DFT results

rev-vdW-DF2 gives GeTiSe3 (R-3, #148) (at 1.5 gigapascals) a density of states within about 0.2 eV of the Fermi level of 0.556 states/eV per atom and a largest spin moment on one atom of 0.000 μB.

DFT-r2SCAN predicts that FeCo2Pt5 intermetallic (Imma, #74) has a net moment of 1.20 μB/atom.